DFT results

formula  space group  theory  remark  heat of formation [eV/atom]
BaCaC2O6  R-3m  GGA-PBEsol  -  -2.34
W2Re2SSe7  P3m1  MACE-MPA-0 (machine-learned potential)  doubtful: it includes the strain energy of another functional's geometry  -0.35